amorphous Si3N4 with 4.3 NH2 and 4.3 NH per nm², reaction [C5H7O2]* + Hf(MeCp)2Me(OMe) → Me* + [C5H7O2]Hf(MeCp)2(OMe) (Hf(MeCp)2Me(OMe) = methoxo(methyl)bis(methylcyclopentadienyl)hafnium) at a full inhibitor layer of acetylacetone (enol) (bound by Hacac + NH2* → C5H7O2* + NH3; 3.4 per nm²), less one molecule per cell,, 1.16 nm² cell, gas at 10 Pa by transition-state theory on HSE06-D3(BJ)//r²SCAN+rVV10 (remark: not checked against measurements; a higher saddle may lie on the way; an unconfirmed saddle; its edge-sharing tetrahedra may be unusually reactive; one patch of a glass that a learned potential made; the slab has a lower form; with estimated vibrations) => log10 of the net rate per site in s⁻¹ at 150 °C, ignoring competing reactions -38.0, log10 of the net rate per site in s⁻¹ at 250 °C, ignoring competing reactions -31.8, log10 of the net rate per site in s⁻¹ at 350 °C, ignoring competing reactions -27.5
a-SiO2 with an OH site density of 4.1 sites/nm², reaction O-H* + ZrCp(NMe2)3 → O-Zr(C5H5)(NMe2)2* + HNMe2 (with further changes of bonds; ZrCp(NMe2)3 = (cyclopentadienyl)tris(dimethylamido)zirconium), 1.45 nm² cell, gas at 10 Pa by transition-state theory on r²SCAN+rVV10 (remark: this method missed its lab check on sticking probabilities; an upper limit; no saddle was found; one patch of a glass that a learned potential made; other bonds change too; the slab has a lower form) => log10 of the net rate per site in s⁻¹ at 150 °C, ignoring competing reactions 4.2, log10 of the net rate per site in s⁻¹ at 250 °C, ignoring competing reactions 4.1, log10 of the net rate per site in s⁻¹ at 350 °C, ignoring competing reactions 4.1, log10 of the net rate per site in s⁻¹ at 450 °C, ignoring competing reactions 4.1
clean ruthenium (0001) surface, reaction Ru(EtCp)(NC4H4) → C11H12NRu* + H* (by C-H scission; Ru(EtCp)(NC4H4) = (ethylcyclopentadienyl)(pyrrolyl)ruthenium) at a full inhibitor layer of acetylacetone (enol) (bound by Hacac → C5H7O2* + ½ H2; 2.5 per nm²), 1.57 nm² cell, gas at 10 Pa by transition-state theory on optB88-vdW//r²SCAN+rVV10 (remark: not checked against measurements; a spectator ligand has slipped on or left its metal; an unconfirmed saddle; assumes that the H is carried off; other bonds change too; the inhibitors move aside, over an unknown barrier; the top may be a constrained point on the way into the layer; with estimated vibrations) => log10 of the net rate per site in s⁻¹ at 150 °C, ignoring competing reactions -12.1, log10 of the net rate per site in s⁻¹ at 250 °C, ignoring competing reactions -10.1, log10 of the net rate per site in s⁻¹ at 350 °C, ignoring competing reactions -8.7
clean copper (111) surface, reaction MoO2Cl2 → MoO2Cl* + Cl* at a full inhibitor layer of acetylacetone (enol) (bound by Hacac → C5H7O2* + ½ H2; 2.7 per nm²), 1.48 nm² cell, gas at 10 Pa by transition-state theory on rev-vdW-DF2//r²SCAN+rVV10 (remark: not checked against measurements; from a constrained structure, not a true saddle; the adsorbed precursor is ionized, so this holds only at about one per cell; the inhibitors move aside, over an unknown barrier; the product can fall back, so it assumes a further step that takes 1 s; the top may be a constrained point on the way into the layer; with estimated vibrations) => log10 of the net rate per site in s⁻¹ at 250 °C, ignoring competing reactions -0.8, log10 of the net rate per site in s⁻¹ at 400 °C, ignoring competing reactions -3.5, log10 of the net rate per site in s⁻¹ at 550 °C, ignoring competing reactions -5.2
clean (100)-oriented TiN surface, reaction SiMe2Cl2 → SiMe2Cl* + Cl* (SiMe2Cl2 = dichlorodimethylsilane), 1.16 nm² cell, gas at 10 Pa by transition-state theory on optB88-vdW//r²SCAN+rVV10 (remark: r2SCAN+rVV10 missed its lab check on sticking probabilities; a lower path may exist; the product can fall back, so it assumes a further step that takes 1 s) => log10 of the net rate per site in s⁻¹ at 150 °C, ignoring competing reactions 2.3, log10 of the net rate per site in s⁻¹ at 250 °C, ignoring competing reactions 1.1, log10 of the net rate per site in s⁻¹ at 350 °C, ignoring competing reactions -1.2, log10 of the net rate per site in s⁻¹ at 450 °C, ignoring competing reactions -2.8
a-HfO2 with an OH site density of 6.7 sites/nm², reaction O-[C3H7Cl2Si]* + HfCp(NMe2)3 → O-Hf(C5H5)(NMe2)2* + [C3H7Cl2Si]NMe2 (HfCp(NMe2)3 = (cyclopentadienyl)tris(dimethylamido)hafnium) at a full inhibitor layer of trichloro(propyl)silane (bound by Si(nPr)Cl3 + H* → SiC3H7Cl2* + HCl; 2.5 per nm²), 1.19 nm² cell, gas at 10 Pa by transition-state theory on r²SCAN+rVV10 (remark: not checked against measurements; from a constrained structure, not a true saddle; one patch of a glass that a learned potential made; the final products' energy is unknown; with estimated vibrations) => log10 of the net rate per site in s⁻¹ at 150 °C, ignoring competing reactions -42.0, log10 of the net rate per site in s⁻¹ at 250 °C, ignoring competing reactions -35.3, log10 of the net rate per site in s⁻¹ at 350 °C, ignoring competing reactions -30.8
a-Al2O3 with an OH site density of 7.2 sites/nm², reaction [C4H9O3P]H* + Hf(NMe2)4 → [C4H9O3P]Hf(NMe2)3* + HNMe2 (Hf(NMe2)4 = tetrakis(dimethylamido)hafnium) at a full inhibitor layer of butylphosphonic acid (bound by BuPO3H2 + OH* → PC4H10O3* + H2O; 5.4 per nm²), 1.11 nm² cell, gas at 10 Pa by transition-state theory on r²SCAN+rVV10 (remark: not checked against measurements; a chelated product may be lower; a product has no bond to the surface, and might desorb; from a constrained structure, not a true saddle; one patch of a glass that a learned potential made; other bonds change too; the reference layer relaxed to a lower form; the slab has a lower form; the top may be a constrained point on the way into the layer; with estimated vibrations) => log10 of the net rate per site in s⁻¹ at 150 °C, ignoring competing reactions -11.3, log10 of the net rate per site in s⁻¹ at 250 °C, ignoring competing reactions -10.2, log10 of the net rate per site in s⁻¹ at 350 °C, ignoring competing reactions -9.4
H-passivated Si(100)-2×1 with each dimer atom bonded to one H, reaction PCl3 → PCl2* + Cl*, 1.18 nm² cell, gas at 10 Pa by transition-state theory on rev-vdW-DF2//r²SCAN+rVV10 (remark: this method missed its lab check on sticking probabilities; with estimated vibrations) => log10 of the net rate per site in s⁻¹ at 150 °C, ignoring competing reactions -14.7, log10 of the net rate per site in s⁻¹ at 250 °C, ignoring competing reactions -11.9, log10 of the net rate per site in s⁻¹ at 350 °C, ignoring competing reactions -10.0, log10 of the net rate per site in s⁻¹ at 450 °C, ignoring competing reactions -8.6